CCHCHCHO(a) → CCHCHCO(a) + H(a) on the Ru(10$\bar{1}$1) facet by rev-vdW-DF2 (remark: not checked against measurements) → ΔE$_{rxn}$ (species adsorbed separately) -0.43 eV
baddeleyite (zirconium oxide), Ag incorporated on the Zr sublattice (Ag$_{\mathrm{Zr}}$) by HSE06 → minimum Ag–O interatomic distance in charge state +1 1.95 angstrom, off-centre displacement of the Ag atom at charge +1 0.29 angstrom, minimum Ag–O interatomic distance in charge state 0 1.95 angstrom, off-centre displacement of the Ag atom at charge 0 0.29 angstrom, minimum Ag–O interatomic distance in charge state -1 1.94 angstrom, off-centre displacement of the Ag atom at charge -1 0.74 angstrom
(100)-oriented 180° domain boundary in polar orthorhombic HfO$_2$, space group Pca2_1, with the tetragonal pattern reversed and the polar layers shifted by half a cell by r2SCAN+rVV10 (remark: not checked against measurements) → areal energy density of the domain wall 882 mJ/m², domain-wall migration barrier for a one-step shift of the whole wall, with O staying in its cation tetrahedron 345.2 mJ/m², E$_{crit}$ for rigid DW motion (0 K, O remaining in its cation tetrahedron) 25 MV/cm, polarization discontinuity across the wall, O retained in its cation tetrahedron 108.0 μC/cm2, domain-wall expansion (wall-normal) -12 pm
amorphous Hf2Si2O5N2, reaction Hf-O + H2O → Hf-OH + H-O of one molecule with one Hf-O bond, lowest found in a search over such bonds by r2SCAN on r2SCAN+rVV10 geometries (remark: barely checked against measurements; a learned potential made the glass; probably about 0.2 eV too low, to judge by coupled cluster on molecules; the search is unsure in glasses with a metal; the attacked bond doesn't fully break) → energy of the activated complex relative to the free gas and the bare glass -0.76 eV
fcc rhodium (111) junction containing 7.1 nitrogen atoms per square nanometre at the interface, listed from the bottom up, close-packed rows parallel, the two leads twinned by RPBE (remark: the same calculation in r2SCAN missed its lab check; an idealized interface) → lowest work of separation over all cuts 1.64 J m-2
wurtzite aluminium nitride, Cl incorporated on the N sublattice (Cl$_{\mathrm{N}}$), neutral, Cl relaxed off-center, defect concentration 1 × 10²⁰ cm⁻³ by HSE06 (partly with r2SCAN force constants) + T-matrix and Boltzmann transport (remark: the same calculation in r2SCAN missed its lab check; the change in the bonds probably reaches beyond the atoms calculated) → mean phonon relaxation rate due to defect scattering at 2 THz 18 ns⁻¹, mean phonon relaxation rate due to defect scattering at 3 THz 600 ns⁻¹, mean phonon relaxation rate due to defect scattering at 4 THz 140 ns⁻¹, mean phonon relaxation rate due to defect scattering at 6 THz 160 ns⁻¹, mean phonon relaxation rate due to defect scattering at 8 THz 160 ns⁻¹, mean phonon relaxation rate due to defect scattering at 12 THz 190 ns⁻¹
amorphous Ta$_2$O$_5$ film surface with an areal OH density of 4.7/nm², tetrakis(dimethylamido)molybdenum adsorbed, at a gas pressure of 10 Pa, in a 1.27 nm² simulation cell by transition-state theory on ωB97M-V//r2SCAN+rVV10 (remark: not checked against measurements; one patch of a glass that a learned potential made; the slab has a lower form) → base-10 logarithm of the equilibrium fractional coverage of the intact adsorbate at 250 °C, without reactions -5.9
gas-phase reaction [Sn(OH)2]2 → 2 Sn(OH)2 by a collision-limit estimate on ωB97M(2)//PBE0-D3(BJ) (remark: not checked against measurements) → log10 of the upper limit to the high-pressure-limit rate constant (s⁻¹) at 200 °C 1.6, log10 of the upper limit to the high-pressure-limit rate constant (s⁻¹) at 300 °C 4.5, log10 of the upper limit to the high-pressure-limit rate constant (s⁻¹) at 400 °C 6.6
β-Si3N4(0001) with 6.0 OH and 6.0 NH per nm², carrying the product of O-H* + MoOF4 → O-MoOF3* + HF, reaction MoOF3* + H2 → MoHOF2* + HF, at a gas pressure of 10 Pa, in a 1.50 nm² simulation cell by transition-state theory on rev-vdW-DF2//r2SCAN+rVV10 (remark: not checked against measurements; the precursor's own reaction is doubtful; the slab has a lower form) → log10 of the net rate per site in s⁻¹ at 150 °C, ignoring competing reactions -15.2, log10 of the net rate per site in s⁻¹ at 250 °C, ignoring competing reactions -11.8, log10 of the net rate per site in s⁻¹ at 350 °C, ignoring competing reactions -9.5, log10 of the net rate per site in s⁻¹ at 450 °C, ignoring competing reactions -7.9
an isolated pair of neutral In and Hf atoms, lowest electronic state found, classical scattering by the repulsive part of the potential, by centre-of-mass energy by scalar-relativistic Hartree-Fock (remark: not checked against measurements) → diffusion cross section at 100 eV 5.51 Å², diffusion cross section at 300 eV 3.49 Å², diffusion cross section at 1000 eV 2.01 Å², diffusion cross section at 3000 eV 1.13 Å²
TiO$_2$ (anatase, (101) surface, no adsorbates), ordered monolayer of the amine C6H7N (R-NH2 → RNH2*, R = phenyl), coverage 3.45 molecules nm⁻², 2 per surface cell by r2SCAN+rVV10 on rev-vdW-DF2 geometries (remark: not checked against measurements) → grafting energy per molecule from the vapour onto the ungrafted surface (favourable when negative) -1.48 eV
the gas-phase dissociation SiH(OEt)⁺ → Si(OEt)⁺ + H by ωB97M-V//ωB97X-D3(BJ) (remark: not checked against measurements) → E$_{diss}$ at 0 K 0.82 eV
gaseous Mo(MeCp)2⁺, quartet, cation of: bis(methylcyclopentadienyl)molybdenum by ωB97X-D3(BJ) → shortest central atom–ligand distance d(Mo–C) 2.313 angstrom, largest Mo–C separation between centre and ligand 2.329 angstrom, MeCp-Mo-MeCp angle 174 degrees
gas-phase reaction SiBr3N(CH3)2 → CH3NCH2 + SiHBr3 by transition-state theory on r2SCAN-D4//PBE0-D3(BJ) with Lindemann falloff (remark: the same calculation in ωB97M-V missed its lab check on main-group rates) → log10 of the rate coefficient in s⁻¹ at 300 °C with N$_2$ as bath gas at 100 Pa -13.5
Si(100)-2×1 with each dimer capped by one NH$_2$ and one H and all NH$_2$ aligned along one side of the row, etch step (*Si)2(*SiH)Si(NH2) + HF(g) → (*Si)2SiF(NH2) + *SiH2 (HF breaking the Si-Si dimer bond), lateral cell size: 1.18 nm² by RPBE//r2SCAN+rVV10 (remark: not checked against measurements) → reactant adsorption energy (negative if bound) -0.50 eV, reaction energy from separated reactants to product -0.84 eV
Cl_O point defect in a-HfO$_2$ sandwiched by Ru(0001) contacts, interface 1, 1.9 Å from the electrode's outermost plane, site bonded to 3 Hf and 1 Ru, 10.5×10¹³ /cm² by PBEsol (remark: one site in one model; includes another atom's leaving its site) → number of electrons transferred from the defect to the electrode (Bader) 0.40, net atomic charge of Cl from Bader analysis -0.58 e
gas-phase reaction Zr(CH2tBu)Cl3 → ZrCl3 + CH2tBu by a collision-limit estimate on PBE0-D3(BJ) (remark: not checked against measurements) → log10 of the upper limit to the high-pressure-limit rate constant (s⁻¹) at 200 °C -10.8, log10 of the upper limit to the high-pressure-limit rate constant (s⁻¹) at 300 °C -5.5, log10 of the upper limit to the high-pressure-limit rate constant (s⁻¹) at 400 °C -1.7
5-layer stack of WS2 in AbA BcB CbC AcA CaC stacking, bottom-up stacking notation, uppercase anions by HSE06 on r2SCAN+rVV10 geometries (remark: not checked against measurements) → average electrostatic potential at the atoms of layer 2 relative to those of layer 1 (layers numbered from the bottom) -42.2 mV, average electrostatic potential at the atoms of layer 3 relative to those of layer 2 (layers numbered from the bottom) 0.2 mV, average electrostatic potential at the atoms of layer 4 relative to those of layer 3 (layers numbered from the bottom) 49.4 mV, average electrostatic potential at the atoms of layer 5 relative to those of layer 4 (layers numbered from the bottom) -6.5 mV
gaseous OsOCl2, name: dichlorooxoosmium by ωB97M-V//ωB97X-D3(BJ) (remark: not checked against measurements; spin-contaminated) → vertical photodetachment energy of the anion 2.68 eV
MFM capacitor at V = 0 (film: Pca21 HfO$_2$ (001), both electrodes: W (110)), 8 cation planes thick, bcc W strained to fit the film, abrupt single-domain model, polarization counted from cubic fluorite, planes counted from the interface that the polarization points away from by r2SCAN+rVV10 (remark: not checked against measurements) → Bader charge averaged over the cations in cation plane 7 2.65 e, Bader charge averaged over the cations in cation plane 8 2.28 e
aqueous species In(C$_2$H$_4$NO$_2$)(OH)(H$_2$O)$_3$⁺, distorted octahedral, singlet, ligand bound by 1 amine N and 1 carboxyl O; ligand, in any protonation state: glycinate by B3LYP-D4/C-PCM with no outer waters → In–O(carboxyl) bond length 2.172 angstrom, distance from the In center to the coordinated amine nitrogen 2.262 angstrom, indium–hydroxide bond length 2.051 angstrom, shortest In–O(water) distance 2.270 angstrom, longest In–O(aqua) distance 2.295 angstrom
electron-impact fragmentation of MoCl$_2$I gas into the cation MoClI⁺ and the atomic anion Cl⁻ by ωB97M-V//ωB97X-D3(BJ) (remark: not checked against measurements) → thermochemical threshold E$_{th}$(0 K) 8.78 eV
clean Cu(111), inhibitor layer of trimethoxy(phenyl)silane (bound by SiPh(OMe)3 → SiC9H13O3* + ½ H2), 1.48 nm² periodic slab model by rev-vdW-DF2//r2SCAN+rVV10 (remark: r2SCAN+rVV10 missed its lab check on layers' densities and losses; the full layer is unfavourable at 200 °C and 100 Pa; this layer may not form) → reaction energy per added molecule from 1.3 to 2 per nm² 0.18 eV, reaction energy per added molecule from 2 to 2.7 per nm² 0.65 eV
InGaZnO$_4$ in the amorphous phase, H atom (neighbours Ga at 1.60 Å (which has 3 O), Zn at 1.82 Å (4 O); nearest O at 2.50 and 2.62 Å) at interstitial H (charge -1; as H on metal; nearest metals Ga at 1.6 Å, Zn at 1.8 Å, Zn at 2.9 Å, Ga at 3.1 Å and Zn at 3.5 Å) by HSE06 on r2SCAN geometries (remark: such values missed their lab check, which had only other elements; a learned potential made the glass; usually not the lowest form at this charge; includes a lasting rearrangement of the glass) → ²H NMR quadrupolar coupling parameter C_Q 0.060 MHz, EFG asymmetry parameter η 0.52